Computed values

* Ca12Sn2SiGeO4 in No. 25: HSE06 volumetric mass density 3.369 g/cc, average distance from each atom to its closest neighbor 2.573 Å, unit-cell edge length a 4.774 Å, unit cell dimension b 6.755 Å, c 13.49 Å, average distance from Ge to its 12 nearest neighbors 3.356 Å
* Na2MoWIn4F12 in No. 139: r²SCAN (remark: doubtful: the cells may be in different spin or electronic states, so their differences needn't come from the stated change) volumetric mass density 5.301 g/cc, average distance from each atom to its closest neighbor 2.263 Å, unit-cell edge length a 8.639 Å, c 8.504 Å, average distance from Mo to its 6 nearest neighbors 2.066 Å, average distance from W to its 6 nearest neighbors 2.069 Å
* Ca4Ir2PdPtN4 in No. 69: r²SCAN volumetric mass density 7.435 g/cc, average distance from each atom to its closest neighbor 2.110 Å, unit-cell edge length a 7.428 Å, unit cell dimension b 7.621 Å, c 14.24 Å, average distance from Pt to its 2 nearest neighbors 1.897 Å
* BaAlInPo4 in No. 23: r²SCAN volumetric mass density 6.653 g/cc, average distance from each atom to its closest neighbor 2.907 Å, unit-cell edge length a 7.115 Å, unit cell dimension b 8.748 Å, c 8.942 Å, average distance from Al to its 4 nearest neighbors 2.744 Å
* VPd6Cu2 in No. 12: PBEsol volumetric mass density 11.02 g/cc, average distance from each atom to its closest neighbor 2.579 Å, unit-cell edge length a 8.363 Å, unit cell dimension b 3.862 Å, c 7.945 Å, conventional unit cell angle β 106.4 °
* Fr4Mg2SeS3 in No. 8: HSE06 volumetric mass density 5.103 g/cc, average distance from each atom to its closest neighbor 2.948 Å, unit-cell edge length a 15.98 Å, unit cell dimension b 6.641 Å, c 7.655 Å, conventional unit cell angle β 116.6 °
* CdLaPd in No. 189: PBEsol volumetric mass density 8.599 g/cc, average distance from each atom to its closest neighbor 2.920 Å, unit-cell edge length a 7.645 Å, c 4.094 Å, average distance from Cd to its 6 nearest neighbors 2.997 Å
* Zn2Cd2SSeTe2 in Amm2: PBEsol volumetric mass density 5.533 g/cc, average distance from each atom to its closest neighbor 2.510 Å, unit-cell edge length a 4.200 Å, unit cell dimension b 8.551 Å, c 12.06 Å, average distance from Cd to its 4 nearest neighbors 2.684 Å
* Ni5PdAgBi in Amm2: r²SCAN volumetric mass density 11.00 g/cc, average distance from each atom to its closest neighbor 2.587 Å, unit-cell edge length a 3.822 Å, unit cell dimension b 7.405 Å, c 7.645 Å, average distance from Pd to its 12 nearest neighbors 2.694 Å
* MnAu6CdAg in No. 8: PBEsol volumetric mass density 15.95 g/cc, average distance from each atom to its closest neighbor 2.837 Å, unit-cell edge length a 9.161 Å, unit cell dimension b 4.021 Å, c 8.714 Å, conventional unit cell angle β 109.0 °
* Pd4Pt4In in No. 139: r²SCAN volumetric mass density 15.75 g/cc, average distance from each atom to its closest neighbor 2.774 Å, unit-cell edge length a 8.464 Å, c 3.886 Å, average distance from Pt to its 12 nearest neighbors 2.792 Å, average distance from Pd to its 12 nearest neighbors 2.800 Å
* NiHf in No. 157: r²SCAN volumetric mass density 12.53 g/cc, average distance from each atom to its closest neighbor 2.602 Å, unit-cell edge length a 7.619 Å, c 5.626 Å, average distance from Hf to its 7 nearest neighbors 2.713 Å
* ScSn3 in No. 194: r²SCAN volumetric mass density 6.765 g/cc, average distance from each atom to its closest neighbor 3.123 Å, unit-cell edge length a 6.294 Å, c 5.739 Å, average distance from Sn to its 12 nearest neighbors 3.273 Å
* CrIr2Ru3 in No. 38: r²SCAN volumetric mass density 15.22 g/cc, average distance from each atom to its closest neighbor 2.626 Å, unit-cell edge length a 4.261 Å, unit cell dimension b 2.707 Å, c 14.00 Å, average distance from Ru to its 12 nearest neighbors 2.676 Å
* Mo3CP in No. 63: r²SCAN volumetric mass density 8.605 g/cc, average distance from each atom to its closest neighbor 2.178 Å, unit-cell edge length a 3.191 Å, unit cell dimension b 10.33 Å, c 7.747 Å, average distance from P to its 8 nearest neighbors 2.512 Å
* ordered Sc0.25Al0.75N in No. 215: HSE06 volumetric mass density 3.327 g/cc, average distance from each atom to its closest neighbor 1.931 Å, unit-cell edge length a 4.495 Å, average distance from Al to its 4 nearest neighbors 1.915 Å, average distance from Sc to its 4 nearest neighbors 2.047 Å